Computed values

Crystal; Symmetry; System; Functional; Remark; Result
Ir(111) with one fcc-bound O atom per four top-layer Ir atoms (2×2 periodicity); -; "surface Ir atom (bonded to 9 Ir, and to O of the adsorbate; 1.2 Å below the adsorbate-free surface's top heavy atom) beside intact adsorbed SiMe3(OH), surface concentration Γ = 0.98 nm⁻²"; RPBE ΔSCF on r2SCAN+rVV10 geometries; its lab check passed, but had no case like this; "core-level Ir 4f7/2 binding energy (from the Fermi level, calibrated to one measured line) 60.45 eV; core-level Ir 4f7/2 binding-energy shift (relative to the substrate's own line) -0.36 eV"
bare Ge(100), with buckled dimers (p(2×2)); -; "C atom (in C2H6In; bonded to 3 H and In; one of 2 alike) of the adsorbed product of the step InMe3 → InMe2* + Me*, coverage 0.78 per nm²"; r2SCAN ΔSCF on r2SCAN+rVV10 geometries; "its lab check passed, but had no case like this; the product may have lower forms"; core-level C 1s binding energy (from the vacuum level of the adsorbate-free surface, calibrated to one measured line) 287.90 eV
MFM capacitor at 0 V (ferroelectric: Pca21 Hf₀.₅Zr₀.₅O₂ (111), both electrodes: Ir (111)); -; 6 cation planes thick, ordered alloy, fcc Ir strained to fit the film, abrupt single-domain model, polarization counted from cubic fluorite, polarized from bottom to top, with one O vacancy in the outermost layer at the bottom interface, one per 45 Å², neutral cell; RPBE on r2SCAN+rVV10 geometries; not checked against measurements; vacancy formation energy (relative to O2 at 0 K, uncorrected) 2.42 eV
Al-doped antipolar Pbca ZrO₂ (Al on 12.5% of cation sites, compensating vacancies on 3.12% of O sites) with the dopants filling adjacent cation planes normal to the polar-phase b axis one after another; -; relaxed lattice, Zr₂₈Al₄O₆₂ simulation cell; GGA-PBEsol; "not checked against measurements; the polar phase is strongly distorted"; energy relative to the polar Pca21 phase 16.7 meV per formula unit
bare (100) face of TiN; -; "surface Ti atom (bonded to 5 N, and to F of the adsorbate; 0.1 Å below the adsorbate-free surface's top heavy atom; one of 2 alike) beside intact adsorbed CH2F2, surface concentration Γ = 0.86 nm⁻²"; PBEsol ΔSCF on r2SCAN+rVV10 geometries; its lab check passed, but had no case like this; core-level Ti 2p3/2 binding-energy shift (relative to the substrate's own line) 0.06 eV
normal Hf–O bond near the HfO₂/Ge interface on the (001) face; -; 1.8 Å into the amorphous HfO2 from interface 1, the upper (001) face of Ge against HfO2, total charge 0, reaction: Hf-O + H2 → Hf-H + H-O; r2SCAN meta-GGA; "one path at one site in one model; an end point may not be fully relaxed; not checked against measurements"; reaction energy (final less initial state) 1.05 eV
V_O near the SiO₂/4H-SiC interface, polar (0001) and (000-1) faces; -; a-SiO₂, 5.0 Å from interface 1 with the Si-terminated (0001) face of 4H-SiC; HISS; "one site in one model; one charge is only metastable; the same calculation in HSE06 missed its lab check"; transition level above valence band of 4H-SiC (+1/0) -0.25 eV
Au located at the Σ5 (001) twist grain boundary of fcc Cu; -; 1 solute atom per 0.64 nm²; GGA-PBEsol; the same calculation in r2SCAN missed its lab check; segregation energy from a substitutional site in bulk Cu (negative if bound) (most stable site) -0.53 eV
gas-phase ion-pair formation e⁻ + W(NtBu)(NMe2) → W(NtBu)⁻ + NMe2⁺ (rearranged) + e⁻; -; -; PBE0-D3(BJ)//ωB97X-D3(BJ); "not checked against measurements; a ground state's spin is unsure"; thermochemical threshold energy at 0 K 8.85 eV
indium gallium oxide (amorphous, 3 In per 1 Ga); -; "O atom (bonded to 2 In and 2 Ga; 3.96 Å from the defect) at an O vacancy holding two H (charge 0; as two H on metals; the missing O was bonded to 3 In and 1 Ga; nearest metals Ga at 2.1 Å, In at 2.2 Å, In at 2.2 Å, In at 2.3 Å and In at 3.6 Å)"; r2SCAN meta-GGA; "not checked against measurements; a learned potential made the glass; with the core hole its sign may differ"; "initial-state O 1s binding-energy shift (relative to its element's mean in the defect-free film) -0.23 eV; initial-state O 1s binding-energy shift (relative to the same atom without the defect) 0.15 eV"
pristine W(110) slab; -; "band of the bend of CH bonded to two C and Ru (mixed with the C-C stretch of CH bonded to two C and Ru; the 3rd highest in wavenumber of 6 such; 2 modes per cell) at the reacting site after the step RuCp2 → Ru(C5H5)* + C5H5*, 1.1 nm² per periodic cell"; r2SCAN+rVV10; "not checked against measurements; the product may have lower forms"; infrared intensity (per cell, field normal to the surface) 0.2 km/mol
the reaction Ni(CH2CHCH2)2* → Ni(CH2CHCH2)(CH2CHCH)* + H* on Ni-terminated δ-Ni2Si(100) (axes b < a < c) precovered with 22.9 Ni per nm²; -; 1.05 nm² cell; r2SCAN+rVV10//rev-vdW-DF2; "the same calculation in rev-vdW-DF2 missed its lab check on clean surfaces' barriers; may include the slab's own magnetism; the program warned about an electronic state"; "energy of the transition state relative to the gas-phase reactant -3.35 eV; energy of the transition state less that on the clean surface, both relative to the gas -0.74 eV"
pristine (111) facet of Ag; -; ordered monolayer of the phosphonic acid C8H19O3P (R-PO(OH)2 → RPO3* + H2, R = octyl), 3.97 molecules/nm², 2 per cell; optB88-vdW on rev-vdW-DF2 geometries; "this kind of calculation missed its lab check; such changes were mostly too negative; noisy by about 0.05 eV"; change in work function on coating 0.54 eV
wurtzite-type Al₀.₆₇Sc₀.₃₃N(0001) capacitor with Ti-terminated TiN(111) electrodes at zero bias; -; 8 cation planes thick, ordered alloy with zigzag chains of the rarer cation, rock-salt TiN strained to fit the film, single domain, with Ga in place of all the outermost cations at its top interface, polarized away from the top interface, at the interface that the polarization points away from; r2SCAN+rVV10; "not checked against measurements; the electrode is strained by up to 5.6%; an interface reacted"; "areal density of contacts from the film's N to the electrode's Ti 32.6 per nm²; shortest length of contacts from the film's N to the electrode's Ti 2.15 Å; mean length of contacts from the film's N to the electrode's Ti 2.21 Å; areal density of contacts from the film's Ga to the electrode's Ti 25.3 per nm²; shortest length of contacts from the film's Ga to the electrode's Ti 2.54 Å; mean length of contacts from the film's Ga to the electrode's Ti 2.78 Å"
hydroxylated m-HfO₂(1̄11) with 2.3 terminal and 2.3 bridging OH groups per nm²; -; "band of the antisymmetric Hf-O stretch of O bonded to three Hf and Si (mixed with the skeletal bend at Si bonded to three Cl and two O; one mode per cell) at the reacting site after the step O-H* + SiCl4 → O-SiCl3* + HCl, 1.3 nm² per periodic cell"; r2SCAN+rVV10; "such values missed their lab check in r2SCAN+rVV10; the product may have lower forms; less sure, as it couples to atoms that were held"; "harmonic wavenumber 527 cm-1; harmonic wavenumber with D in place of H 525 cm-1"
a 3-atom W cluster on bare IrO2(110); -; lowest form found, unreacted with the surface; r2SCAN+rVV10; "this method missed its lab check; may include a change of the surface itself; rests on an intact structure that is metastable against reacting with the surface; the thin slab distorts"; "binding energy per atom against isolated adatoms (positive if bound) 0.27 eV; energy to detach one atom as an isolated adatom -0.07 eV; energy per atom relative to the bulk metal 1.21 eV; binding energy per atom against free atoms (positive if bound) 7.15 eV"
WSe2; -; recoiling W atom, 2H polytype, bonded to 6 Se, 150-atom cell at 0 K, at r2SCAN+rVV10's lattice, kicked along [-1 0.52 0.48 0.11], 36° from pointing at a bonded neighbour, on a line that passes 0.9 Å from the W atom 3.2 Å ahead; r2SCAN molecular dynamics; "not checked against measurements; from the kinematics of one head-on collision with a free atom"; "minimum Xe ion energy to give the threshold recoil (for any lasting damage) 50.5 eV; minimum electron energy to give the threshold recoil (for any lasting damage) 1600 keV"
Si; Fd-3m; interstitial Ca at the perfect 60° dislocation, Burgers vector 1/2⟨110⟩, line along ⟨110⟩, glide plane (111), core structure: glide set, with a 5/7 ring and its core atoms paired along the line, one defect per 15.4 Å of line; HSE06 on r2SCAN geometries; the same calculation in r2SCAN missed its lab check; binding energy to the dislocation (positive if they attract, charge +2) 2.83 eV
amorphous In-Ga-Zn-O (In:Ga:Zn = 2:1:2); -; O atom (bonded to 2 In and 1 Ga at 1.88 to 2.20 Å), non-defective cell, melt-quench realization 6; r2SCAN meta-GGA; "such values missed their lab check; a learned potential made the glass"; "quadrupole coupling C_Q of ¹⁷O 4.10 MHz; field-gradient asymmetry η 0.59"
bare Al(100); -; one impact of a neutral 25 eV Ar atom, incident along the normal, aimed at a point 0.1 Å from the highest Al atom, on a line that passes 0.10 Å from Al at the top and 1.90 Å from Al 2.1 Å below the top, slab at 0 K; r2SCAN molecular dynamics; one trajectory, not a mean; "greatest depth of the Ar (below the host's highest atom, negative above it) -0.41 Å; closest approach of the projectile to any Al atom 1.51 Å; greatest recoil energy of any of the slab's Al atoms 18.41 eV"
amorphous In-Zn oxide (In:Zn = 1:5); -; "Zn atom (bonded to 4 O; 2.85 Å from the defect) at two interstitial H from a split H2 (charge 0; as one H on metal and a hydroxyl; the metals nearest to either H are Zn at 1.6 Å, Zn at 2.4 Å, Zn at 2.5 Å, In at 2.6 Å and In at 2.7 Å)"; r2SCAN meta-GGA; "not checked against measurements; a learned potential made the glass; includes a lasting rearrangement of the glass; with the core hole its sign may differ"; "initial-state Zn 1s binding-energy shift (relative to its element's mean in the defect-free film) -0.29 eV; initial-state Zn 1s binding-energy shift (relative to the same atom without the defect) -0.43 eV"
HfZrO4; Pc; La on Hf's site next to interstitial H, polar orthorhombic phase, Hf and Zr in alternate (001) planes, charge +1, spin 1/2, about C1 symmetry, nucleus: Zr with 7 O at 2.01 to 2.35 Å, 2.11 Å from the atom with the most spin; PBEsol on HSE06 geometries; "a lower, rearranged state exists; the isotropic part lacks core polarization"; axial ⁹¹Zr hyperfine coupling b (A∥ = a + 2b) 0.64 MHz
uncovered Co(0001) surface; -; "reaction OMe* + H* → MeOH (ligand's removal by adsorbed hydrogen; following MeOH → OMe* + H*), in-plane supercell area 0.84 nm²"; transition-state theory on RPBE//r2SCAN+rVV10; "not checked against measurements; this method's largest rise lies between other states"; "log10 of the rate constant of crossing the barrier in s⁻¹ (from the start of the path, 100 °C) -3.6; log10 of the rate constant of crossing the barrier in s⁻¹ (from the start of the path, 200 °C) 0.1; log10 of the rate constant of crossing the barrier in s⁻¹ (from the start of the path, 300 °C) 2.6; log10 of the rate constant of crossing the barrier in s⁻¹ (from the start of the path, 400 °C) 4.3"
amorphous Ga-Zn oxide (Ga:Zn = 1:2); -; "H atom (neighbours Zn at 1.56 Å (which has 3 O); nearest O at 2.56 and 2.58 Å) at an O vacancy holding one H (charge -1; as H on metal; the missing O was bonded to 1 Ga and 2 Zn; nearest metals Zn at 1.5 Å, Ga at 1.6 Å, Zn at 1.9 Å, Ga at 3.2 Å and Zn at 3.2 Å)"; HSE06 on r2SCAN geometries; "such values missed their lab check, which had only other elements; a learned potential made the glass; metals trap two of the electrons, and in HSE06 such forms are almost never as stable as charge +1"; "quadrupole coupling C_Q of ²H 0.069 MHz; field-gradient asymmetry η 0.10"